Relaxed structures from a DFT study of Mg on Hf's site near the interface of monoclinic HfO2(001) on amorphous SiO2

They can include metastable forms and reference structures, such as a clean host or a free molecule. Learned potentials proposed many of the starting structures, and made any amorphous part.

A periodic cell (Hf49MgO178Si39), relaxed in r2SCAN:
267
Lattice="11.4649 0 0 0.1224 11.5557 0 0 0 26.6217" pbc="T T T"
O 0.541 4.046 0.002
O 3.478 11.292 0.048
O 10.493 1.765 0.085
O 3.052 8.562 0.106
O 8.043 8.816 0.089
O 6.209 4.085 0.292
O 9.668 5.216 0.505
O 5.618 6.971 0.549
O 0.703 9.174 0.45
O 7.471 0.223 0.611
O 2.772 2.265 0.569
Hf 5.685 11.38 0.733
Hf 10.057 8.955 0.965
Hf 0.784 2.149 1.215
Hf 7.787 4.448 1.248
Mg 3.798 6.864 1.158
Hf 9.131 0.742 1.408
Hf 4.75 3.228 1.449
Hf 0.113 5.468 1.623
Hf 6.832 7.899 1.59
Hf 2.483 10.024 1.554
O 1.221 0.245 1.755
O 8.351 2.643 1.822
O 3.742 4.925 1.853
O 5.892 9.679 1.872
O 10.707 7.273 1.962
O 5.516 1.424 2.392
O 10.166 10.641 2.368
O 0.934 3.705 2.525
O 7.798 6.126 2.457
O 3.314 8.345 2.617
O 10.841 1.685 2.736
O 1.635 6.241 2.749
O 8.699 8.612 2.704
O 3.92 10.947 2.736
O 6.341 3.985 2.832
O 10.344 5.042 3.189
O 1.255 9.683 3.226
O 8.169 0.506 3.282
O 3.565 2.817 3.256
O 5.877 7.507 3.424
Hf 2.691 4.625 3.631
Hf 0.374 11.5 3.639
Hf 7.179 2.25 3.693
Hf 9.516 6.938 3.695
Hf 4.882 9.3 3.727
Hf 4.012 1.018 4.03
Hf 1.81 7.888 4.104
Hf 8.701 10.243 4.08
Hf 10.906 3.284 4.167
Hf 6.344 5.663 4.162
O 1.969 0.738 4.397
O 8.895 2.989 4.511
O 4.362 5.338 4.518
O 11.249 7.524 4.539
O 6.698 9.965 4.458
O 5.901 1.276 5.042
O 10.576 10.514 5.026
O 1.339 3.604 5.092
O 8.253 5.9 5.096
O 3.689 8.21 5.168
O 11.181 1.434 5.331
O 4.406 10.69 5.325
O 6.636 3.744 5.386
O 2.091 6.06 5.375
O 8.978 8.354 5.361
O 3.63 2.002 5.912
O 10.524 4.366 5.935
O 1.392 8.956 5.882
O 8.31 11.265 5.915
O 5.989 6.583 6.037
Hf 1.626 1.713 6.276
Hf 8.509 4.027 6.337
Hf 10.886 8.592 6.322
Hf 6.309 10.934 6.285
Hf 3.953 6.333 6.369
Hf 9.926 0.387 6.698
Hf 5.345 2.725 6.717
Hf 3.135 9.624 6.727
Hf 0.807 5.035 6.758
Hf 7.727 7.326 6.779
O 2.165 11.42 7.033
O 9.003 2.213 7.132
O 4.402 4.512 7.148
O 6.745 9.104 7.104
O 11.341 6.829 7.212
O 10.903 10.252 7.626
O 6.235 1.023 7.656
O 1.682 3.329 7.703
O 8.594 5.633 7.75
O 4.026 7.935 7.77
O 0.126 1.269 7.941
O 4.801 10.5 7.922
O 7.044 3.602 7.992
O 2.462 5.899 8.019
O 9.376 8.17 8.024
O 8.845 0.058 8.509
O 4.303 2.414 8.548
O 2.014 9.271 8.482
O 11.175 4.683 8.6
O 6.687 7.016 8.677
Hf 7.934 1.85 8.9
Hf 5.685 8.789 8.937
Hf 1.109 11.091 8.865
Hf 3.339 4.193 8.967
Hf 10.251 6.49 9.052
Hf 4.718 0.576 9.28
Hf 9.389 9.808 9.347
Hf 0.178 2.874 9.361
Hf 7.12 5.188 9.419
Hf 2.506 7.539 9.442
O 2.722 0.229 9.671
O 7.404 9.521 9.728
O 9.655 2.414 9.872
O 5.111 4.883 9.856
O 0.537 7.095 9.905
O 6.602 0.828 10.249
O 11.267 10.111 10.192
O 2.037 3.161 10.303
O 8.982 5.351 10.367
O 4.441 7.72 10.391
O 0.477 0.977 10.534
O 7.347 3.278 10.529
O 5.146 10.22 10.507
O 2.835 5.59 10.619
O 9.69 7.904 10.725
O 4.33 1.594 11.08
O 2.117 8.847 11.085
O 8.973 10.956 11.124
O 11.263 3.862 11.251
Hf 2.323 1.206 11.529
O 6.73 6.116 11.519
Hf 9.224 3.626 11.581
Hf 4.721 5.919 11.612
Hf 7.062 10.468 11.596
Hf 0.108 8.261 11.689
Hf 6.138 2.195 11.786
Hf 10.752 11.543 11.812
Hf 3.851 9.473 11.893
Hf 1.559 4.59 12.023
Hf 8.4 7.043 12.4
O 7.529 8.776 12.381
O 3.023 11.143 12.37
O 5.011 3.851 12.462
O 1.453 6.883 12.541
O 11.006 9.845 12.697
O 9.643 1.661 12.792
O 7.214 0.674 12.876
O 2.545 2.895 12.858
O 7.613 3.081 13.045
O 3.995 7.739 13.012
O 0.693 0.673 13.132
O 9.346 4.965 13.07
O 5.457 10.519 13.084
O 3.286 5.412 13.243
O 10.471 7.101 13.19
Si 4.009 3.117 13.539
O 4.765 1.603 13.635
Si 8.254 1.713 13.642
Si 2.701 6.898 13.569
O 0.473 4.799 13.65
Si 10.583 5.602 13.925
Si 5.02 0.045 14.248
O 1.581 9.829 14.251
O 8 6.966 14.379
Si 0.819 11.3 14.446
O 3.963 3.639 15.023
O 2.251 7.398 15.048
O 10.769 11.057 15.032
O 3.931 11.009 15.104
O 8.201 1.688 15.267
O 6.137 0.248 15.389
O 10.361 5.405 15.52
Si 1.557 8.793 15.511
O 8.896 9.174 15.522
O 1.517 0.416 15.695
Si 8.161 7.728 15.774
O 11.463 8.655 15.901
Si 10.305 9.806 15.967
Si 6.888 1.396 16.225
Si 2.873 11.101 16.305
O 5.992 2.745 16.437
Si 4.608 3.601 16.487
O 6.732 7.938 16.489
O 2.383 9.584 16.677
O 4.802 5.144 16.913
Si 10.201 5.902 17.042
O 8.994 6.963 16.965
O 3.468 2.937 17.407
O 0.102 6.613 17.536
O 10.2 10.347 17.473
O 3.356 0.291 17.594
O 4.49 7.728 17.633
O 7.211 0.802 17.692
Si 5.973 8.392 17.825
O 6.175 9.989 17.915
Si 4.127 6.176 17.969
O 2.542 5.965 18.075
O 9.939 4.744 18.187
Si 3.006 1.703 18.319
O 1.423 1.752 18.615
Si 1.146 6.412 18.738
Si 6.983 11.139 18.725
Si 10.016 10.613 19.039
O 6.458 7.837 19.29
O 10.662 0.427 19.412
O 4.785 5.803 19.398
O 8.416 10.676 19.351
O 1.351 7.79 19.542
O 3.9 1.808 19.647
Si 10.613 4.45 19.659
O 0.54 5.287 19.735
Si 0.309 1.535 19.776
O 10.951 2.904 19.931
O 10.731 9.424 19.89
O 5.964 11.552 19.91
Si 5.952 6.586 20.183
O 7.218 5.626 20.397
Si 0.736 8.98 20.419
O 1.786 10.224 20.37
Si 4.751 0.906 20.673
O 9.646 4.89 20.883
O 1.13 1.105 21.127
O 3.62 0.073 21.515
Si 2.138 11.343 21.506
O 5.649 1.888 21.57
Si 8.211 5.115 21.559
O 5.293 6.952 21.641
O 0.627 8.512 21.974
O 7.554 3.732 22.143
O 4.956 4.345 22.137
Si 6.056 3.172 22.427
O 8.288 6.257 22.725
Si 4.923 5.847 22.766
O 1.629 10.736 22.939
Si 0.788 9.383 23.325
O 3.528 6.098 23.542
O 6.024 5.833 23.936
O 10.794 9.67 23.935
O 5.955 2.682 23.972
Si 7.4 6.637 24.043
O 1.625 4.562 24.24
O 10.206 0.577 24.287
O 7.096 8.192 24.267
O 11.193 2.871 24.383
O 1.576 8.562 24.477
O 8.312 10.39 24.497
O 3.489 1.596 24.622
Si 3.011 5.15 24.739
O 10.637 5.383 24.689
Si 9.855 10.664 24.785
Si 4.765 2.558 25.026
Si 0.256 4.249 25.016
Si 11.107 1.508 25.201
O 4.068 4.045 25.233
Si 7.301 9.416 25.323
O 8.154 6.056 25.351
O 1.15 1.028 25.687
O 5.976 10.2 25.748
Si 9.709 6.145 25.769
Si 2.787 1.095 26.006
O 10.29 7.606 26.011
Si 1.626 8.303 26.055
O 2.701 6.016 26.169
O 1.344 6.607 26.282
O 5.185 1.829 26.416
O 10.064 10.672 26.394

A periodic cell (Hf49MgO178Si39, charge -2), relaxed in r2SCAN:
267
Lattice="11.4649 0 0 0.1224 11.5557 0 0 0 26.6217" pbc="T T T"
O 0.462 4.018 -0.001
O 0.971 6.638 0.032
O 10.4 1.812 0.059
O 7.878 8.893 0.123
O 6.006 3.945 0.184
O 3.081 8.364 0.222
O 2.714 2.242 0.489
O 9.556 5.305 0.563
O 0.644 9.347 0.621
O 7.346 0.227 0.685
O 6.086 6.526 0.745
Hf 5.566 11.338 0.701
Mg 4.126 6.577 0.776
Hf 10.215 9.023 0.943
Hf 7.498 4.67 1.138
Hf 0.705 2.201 1.195
Hf 9.017 0.842 1.398
Hf 4.597 3.155 1.369
Hf 2.322 9.944 1.473
Hf 0.138 5.594 1.555
O 3.599 4.908 1.716
Hf 6.948 7.969 1.707
O 1.179 0.321 1.774
O 8.192 2.79 1.755
O 5.736 9.57 1.769
O 10.625 7.33 2.015
O 5.457 1.487 2.361
O 10.078 10.744 2.396
O 0.907 3.753 2.497
O 7.829 6.146 2.63
O 10.758 1.775 2.715
O 3.214 8.444 2.7
O 3.925 11.021 2.668
O 6.198 4.115 2.765
O 8.645 8.67 2.76
O 1.561 6.273 2.873
O 3.487 2.842 3.224
O 8.116 0.625 3.299
O 10.373 5.133 3.281
O 1.193 9.752 3.298
O 5.844 7.569 3.459
Hf 0.21 0.004 3.605
Hf 7.124 2.38 3.603
Hf 2.639 4.671 3.595
Hf 9.508 6.959 3.725
Hf 4.786 9.34 3.678
Hf 3.976 1.044 3.983
Hf 10.866 3.372 4.122
Hf 1.778 7.939 4.128
Hf 8.671 10.332 4.06
Hf 6.321 5.719 4.175
O 1.935 0.788 4.401
O 6.648 10.067 4.392
O 8.843 3.083 4.49
O 4.31 5.411 4.485
O 11.223 7.594 4.591
O 5.861 1.339 5.013
O 10.536 10.565 5.048
O 1.307 3.661 5.082
O 8.229 5.944 5.193
O 3.67 8.247 5.208
O 11.142 1.48 5.326
O 4.348 10.735 5.308
O 6.585 3.804 5.354
O 2.058 6.11 5.439
O 8.935 8.41 5.4
O 3.594 2.053 5.902
O 1.367 8.998 5.941
O 8.273 11.309 5.923
O 10.499 4.377 5.983
O 5.958 6.62 6.066
Hf 1.593 1.756 6.238
Hf 6.275 10.98 6.227
Hf 8.482 4.072 6.316
Hf 10.852 8.639 6.326
Hf 3.924 6.375 6.361
Hf 9.905 0.428 6.675
Hf 5.314 2.755 6.674
Hf 3.113 9.667 6.724
Hf 0.78 5.072 6.751
Hf 7.71 7.361 6.787
O 2.136 11.466 7.041
O 8.963 2.241 7.119
O 4.368 4.541 7.14
O 6.705 9.143 7.089
O 11.307 6.864 7.24
O 6.213 1.062 7.639
O 10.88 10.301 7.65
O 1.658 3.371 7.706
O 8.582 5.662 7.807
O 4.003 7.972 7.794
O 0.095 1.312 7.944
O 4.779 10.543 7.914
O 7.016 3.646 7.98
O 2.448 5.934 8.051
O 9.354 8.209 8.052
O 8.826 0.096 8.519
O 4.284 2.439 8.537
O 2.01 9.316 8.518
O 11.162 4.721 8.637
O 6.665 7.05 8.703
Hf 7.912 1.885 8.87
Hf 3.324 4.217 8.949
Hf 5.669 8.825 8.914
Hf 1.089 11.13 8.851
Hf 10.241 6.523 9.055
Hf 4.714 0.608 9.253
Hf 0.167 2.904 9.348
Hf 9.387 9.855 9.336
Hf 7.111 5.214 9.414
Hf 2.501 7.568 9.435
O 2.714 0.257 9.666
O 7.401 9.543 9.725
O 9.637 2.456 9.866
O 5.1 4.905 9.859
O 0.534 7.122 9.924
O 6.595 0.842 10.239
O 11.262 10.131 10.207
O 2.025 3.176 10.3
O 8.96 5.4 10.435
O 4.428 7.741 10.406
O 0.464 0.997 10.543
O 7.331 3.303 10.525
O 5.139 10.237 10.502
O 2.827 5.601 10.638
O 9.694 7.918 10.751
O 4.325 1.621 11.069
O 2.109 8.858 11.116
O 8.97 10.964 11.141
O 11.258 3.877 11.267
Hf 2.325 1.208 11.505
O 6.715 6.128 11.544
Hf 9.22 3.641 11.576
Hf 4.714 5.932 11.61
Hf 7.065 10.454 11.586
Hf 0.121 8.263 11.703
Hf 6.138 2.199 11.769
Hf 10.757 11.537 11.819
Hf 3.852 9.472 11.886
Hf 1.562 4.589 12.015
Hf 8.43 7.029 12.356
O 7.546 8.762 12.381
O 3.035 11.155 12.369
O 5.012 3.845 12.492
O 1.468 6.89 12.572
O 11.012 9.847 12.724
O 9.643 1.648 12.804
O 2.537 2.885 12.839
O 7.203 0.67 12.875
O 7.609 3.077 13.04
O 4.005 7.744 13.025
O 9.373 4.921 13.116
O 5.465 10.49 13.086
O 0.688 0.659 13.155
O 10.498 7.07 13.187
O 3.302 5.404 13.27
Si 3.996 3.085 13.528
O 4.772 1.581 13.614
Si 8.246 1.707 13.632
Si 2.722 6.891 13.585
O 0.507 4.788 13.671
Si 10.61 5.581 13.944
Si 5.026 0.031 14.229
O 1.598 9.815 14.273
O 8.098 6.931 14.365
Si 0.825 11.28 14.459
O 3.865 3.494 15.047
O 2.298 7.389 15.079
O 3.933 11.008 15.092
O 10.79 11.022 15.083
O 8.189 1.681 15.264
O 6.131 0.228 15.388
Si 1.6 8.781 15.533
O 10.437 5.387 15.558
O 8.942 9.129 15.603
O 1.524 0.405 15.712
Si 8.23 7.659 15.771
O 11.512 8.618 15.939
Si 10.355 9.768 16.022
Si 6.881 1.375 16.22
Si 2.896 11.107 16.306
O 5.978 2.725 16.435
O 6.762 7.825 16.416
Si 4.581 3.568 16.473
O 2.423 9.586 16.694
O 4.744 5.15 16.755
O 9.032 6.894 16.994
Si 10.264 5.856 17.09
O 3.512 2.96 17.514
O 10.29 10.306 17.533
O 3.41 0.305 17.578
O 0.15 6.585 17.608
O 7.212 0.77 17.687
O 4.566 7.7 17.66
Si 6.083 8.298 17.784
Si 4.191 6.136 17.92
O 6.33 9.885 17.867
O 2.614 5.984 18.145
O 10.024 4.692 18.247
Si 3.085 1.678 18.383
O 1.515 1.697 18.736
Si 7.045 11.072 18.704
Si 1.203 6.383 18.807
Si 10.088 10.577 19.098
O 4.986 5.63 19.232
O 6.65 7.676 19.187
O 8.482 10.679 19.363
O 10.748 0.378 19.485
O 4.011 1.733 19.69
Si 10.705 4.391 19.725
O 1.359 7.736 19.654
O 0.644 5.206 19.766
Si 0.398 1.469 19.894
O 5.965 11.378 19.864
O 11.036 2.844 20.019
O 10.763 9.383 19.967
Si 6.134 6.409 20.053
O 7.372 5.431 20.333
Si 0.752 8.927 20.543
O 1.828 10.149 20.475
Si 4.846 0.784 20.691
O 9.773 4.859 20.967
O 1.199 1.008 21.248
O 5.869 1.699 21.525
O 5.421 6.808 21.463
Si 8.299 5.01 21.596
Si 2.221 11.241 21.627
O 3.826 11.55 21.555
O 5.211 4.182 21.935
O 0.607 8.476 22.089
O 7.727 3.587 22.189
Si 6.22 2.998 22.399
Si 4.982 5.673 22.537
O 8.208 6.192 22.713
O 3.457 5.746 23.004
O 1.792 10.585 23.057
Si 0.885 9.266 23.49
O 5.949 2.519 23.92
O 5.899 5.821 23.855
Si 7.309 6.578 24.042
O 10.941 9.712 24.107
O 10.129 0.601 24.261
O 1.554 4.663 24.26
O 7.021 8.13 24.304
O 11.129 2.936 24.367
O 8.344 10.276 24.433
O 3.405 1.468 24.539
Si 3.063 5.128 24.459
O 1.644 8.293 24.522
O 10.577 5.454 24.742
Si 9.849 10.674 24.813
Si 4.694 2.433 24.924
O 4.01 3.919 24.953
Si 0.201 4.313 25.039
Si 11.016 1.562 25.177
O 8.061 5.921 25.314
Si 7.26 9.414 25.314
O 3.202 6.336 25.526
O 1.051 1.042 25.643
O 5.934 10.261 25.645
Si 9.604 6.195 25.81
Si 2.056 7.55 25.909
Si 2.688 1.034 25.952
O 9.981 7.723 25.986
O 5.06 1.71 26.335
O 9.939 10.776 26.418
O 3.341 11.214 26.611

A periodic cell (Hf49MgO178Si39, charge -2), relaxed in r2SCAN:
267
Lattice="11.4649 0 0 0.1224 11.5557 0 0 0 26.6217" pbc="T T T"
O 0.466 4.01 0.016
O 3.358 11.219 0.029
O 10.411 1.802 0.071
O 0.954 6.617 0.055
O 6.002 3.95 0.191
O 7.923 8.913 0.17
O 2.997 8.42 0.284
O 2.716 2.231 0.484
O 0.679 9.186 0.457
O 9.57 5.304 0.592
Mg 4.04 6.572 0.637
O 7.384 0.229 0.656
Hf 5.596 11.36 0.681
O 6.052 6.544 0.762
Hf 10.064 9.013 0.942
Hf 7.481 4.699 1.131
Hf 0.715 2.212 1.193
Hf 4.585 3.16 1.349
Hf 9.017 0.89 1.414
Hf 0.133 5.588 1.56
Hf 2.384 9.992 1.552
O 3.6 4.907 1.734
Hf 6.891 7.971 1.736
O 1.152 0.295 1.756
O 8.19 2.809 1.762
O 5.724 9.608 1.802
O 10.619 7.359 2.006
O 5.453 1.484 2.357
O 10.063 10.752 2.369
O 0.903 3.754 2.51
O 7.815 6.168 2.634
O 10.766 1.777 2.724
O 8.635 8.688 2.738
O 3.882 11.023 2.71
O 6.198 4.127 2.772
O 3.217 8.482 2.761
O 1.556 6.285 2.888
O 3.479 2.84 3.22
O 1.126 9.726 3.238
O 8.115 0.643 3.304
O 10.37 5.15 3.298
O 5.852 7.593 3.503
Hf 0.198 0.008 3.603
Hf 7.117 2.401 3.612
Hf 2.653 4.683 3.581
Hf 9.506 6.971 3.722
Hf 4.793 9.355 3.726
Hf 3.974 1.064 3.997
Hf 10.87 3.385 4.132
Hf 1.77 7.939 4.144
Hf 8.665 10.349 4.061
Hf 6.318 5.721 4.188
O 1.923 0.78 4.403
O 6.653 10.087 4.407
O 8.841 3.094 4.495
O 4.309 5.421 4.5
O 11.216 7.6 4.599
O 5.859 1.355 5.019
O 10.53 10.578 5.039
O 1.308 3.672 5.093
O 8.23 5.955 5.196
O 3.674 8.256 5.242
O 11.138 1.492 5.332
O 4.355 10.747 5.332
O 6.584 3.816 5.361
O 8.93 8.424 5.394
O 2.056 6.132 5.455
O 3.589 2.063 5.902
O 1.36 9.033 5.927
O 8.275 11.322 5.926
O 10.499 4.385 5.992
O 5.959 6.619 6.085
Hf 1.587 1.766 6.244
Hf 6.28 10.992 6.248
Hf 8.484 4.082 6.324
Hf 10.847 8.648 6.329
Hf 3.923 6.383 6.377
Hf 9.905 0.441 6.681
Hf 5.312 2.764 6.684
Hf 3.11 9.675 6.744
Hf 0.783 5.08 6.759
Hf 7.711 7.368 6.792
O 8.963 2.251 7.125
O 4.367 4.545 7.149
O 6.705 9.151 7.095
O 2.141 11.48 7.053
O 11.312 6.878 7.245
O 6.213 1.071 7.646
O 10.879 10.312 7.649
O 1.658 3.376 7.714
O 8.584 5.671 7.811
O 4.002 7.978 7.815
O 0.094 1.321 7.95
O 4.781 10.548 7.929
O 7.016 3.654 7.987
O 2.45 5.938 8.062
O 9.355 8.219 8.053
O 8.824 0.104 8.523
O 4.281 2.442 8.541
O 2 9.319 8.521
O 11.165 4.73 8.643
O 6.67 7.058 8.712
Hf 7.912 1.895 8.879
Hf 5.67 8.83 8.927
Hf 1.088 11.139 8.858
Hf 3.326 4.222 8.961
Hf 10.243 6.532 9.062
Hf 4.713 0.614 9.265
Hf 9.389 9.864 9.342
Hf 0.169 2.913 9.356
Hf 7.114 5.222 9.424
Hf 2.504 7.573 9.449
O 2.715 0.258 9.677
O 7.404 9.55 9.731
O 9.639 2.463 9.869
O 5.103 4.91 9.867
O 0.537 7.126 9.933
O 6.596 0.848 10.246
O 11.263 10.138 10.21
O 2.028 3.181 10.309
O 8.964 5.404 10.438
O 4.434 7.746 10.42
O 0.465 1.004 10.549
O 7.333 3.308 10.532
O 5.142 10.241 10.513
O 2.832 5.606 10.647
O 9.697 7.923 10.756
O 4.326 1.627 11.076
O 2.113 8.863 11.124
O 8.974 10.971 11.145
O 11.261 3.883 11.273
Hf 2.325 1.211 11.516
Hf 9.223 3.645 11.583
Hf 4.719 5.935 11.623
O 6.72 6.131 11.554
Hf 7.07 10.458 11.594
Hf 0.125 8.264 11.713
Hf 6.141 2.201 11.779
Hf 10.76 11.54 11.826
Hf 3.858 9.475 11.899
Hf 1.566 4.593 12.025
Hf 8.436 7.034 12.368
O 7.55 8.766 12.386
O 3.041 11.159 12.377
O 5.016 3.849 12.5
O 1.474 6.893 12.58
O 11.011 9.849 12.728
O 9.648 1.653 12.807
O 2.542 2.888 12.847
O 7.209 0.672 12.88
O 7.614 3.079 13.047
O 4.01 7.744 13.035
O 9.374 4.926 13.119
O 5.474 10.493 13.091
O 0.694 0.66 13.16
O 10.506 7.07 13.191
O 3.306 5.406 13.281
Si 4.001 3.086 13.537
O 4.779 1.581 13.617
Si 8.253 1.709 13.639
Si 2.726 6.893 13.597
O 0.508 4.789 13.677
Si 10.612 5.581 13.952
Si 5.035 0.033 14.236
O 1.601 9.816 14.279
O 8.12 6.942 14.376
Si 0.834 11.284 14.467
O 3.872 3.49 15.056
O 2.3 7.393 15.087
O 3.942 11.001 15.091
O 10.8 11.031 15.093
O 8.201 1.677 15.269
O 6.139 0.232 15.394
Si 1.604 8.786 15.544
O 10.432 5.374 15.563
O 8.947 9.147 15.609
O 1.54 0.41 15.713
Si 8.257 7.667 15.785
O 11.516 8.627 15.951
Si 10.361 9.78 16.036
Si 6.893 1.375 16.229
Si 2.91 11.109 16.31
O 5.996 2.728 16.435
O 6.791 7.797 16.44
Si 4.599 3.573 16.478
O 4.764 5.156 16.747
O 2.431 9.592 16.7
O 9.088 6.925 17.002
Si 10.298 5.861 17.095
O 3.536 2.968 17.525
O 10.299 10.312 17.548
O 3.435 0.312 17.571
O 0.215 6.557 17.575
O 7.224 0.769 17.694
O 4.598 7.697 17.685
Si 6.119 8.287 17.807
Si 4.235 6.129 17.935
O 6.379 9.873 17.864
O 2.663 5.97 18.183
O 10.043 4.718 18.267
Si 3.106 1.681 18.385
O 1.534 1.696 18.724
Si 7.065 11.068 18.712
Si 1.241 6.387 18.805
Si 10.108 10.59 19.114
O 5.059 5.605 19.221
O 6.684 7.674 19.213
O 8.502 10.694 19.383
O 10.766 0.394 19.488
O 1.381 7.766 19.613
O 4.027 1.727 19.692
Si 10.731 4.411 19.742
O 0.663 5.236 19.782
Si 0.421 1.483 19.89
O 5.962 11.352 19.854
O 11.068 2.861 20.009
O 10.791 9.402 19.986
Si 6.174 6.398 20.075
O 7.423 5.437 20.365
Si 0.791 8.938 20.535
O 1.858 10.168 20.469
Si 4.868 0.779 20.689
O 9.811 4.856 20.999
O 1.226 1.028 21.241
O 5.922 1.688 21.488
O 5.441 6.784 21.472
O 3.725 0.007 21.57
Si 8.337 4.998 21.63
Si 2.24 11.259 21.627
O 5.252 4.158 21.93
O 0.679 8.46 22.076
O 7.765 3.571 22.21
Si 6.254 2.974 22.395
Si 4.986 5.643 22.543
O 8.256 6.171 22.761
O 3.466 5.708 22.986
O 1.778 10.611 23.049
Si 0.858 9.295 23.467
O 5.975 2.439 23.898
O 5.928 5.786 23.85
O 10.855 9.743 23.945
Si 7.325 6.538 24.071
O 10.104 0.628 24.273
O 1.591 4.644 24.273
O 11.148 2.94 24.383
O 7.066 8.095 24.357
O 3.422 1.382 24.535
Si 3.103 5.157 24.499
O 8.317 10.301 24.463
O 1.512 8.404 24.626
O 10.591 5.439 24.758
Si 9.842 10.681 24.775
Si 4.697 2.386 24.882
O 4.016 3.841 24.873
Si 0.247 4.319 25.042
Si 11.021 1.566 25.18
Si 7.277 9.394 25.336
O 8.061 5.879 25.362
O 1.052 1.025 25.646
O 3.327 6.273 25.552
O 5.941 10.213 25.68
Si 9.617 6.166 25.821
Si 2.69 1.015 25.949
O 9.972 7.708 25.979
Si 1.578 8.027 26.219
O 5.076 1.7 26.321
O 10.022 10.717 26.377
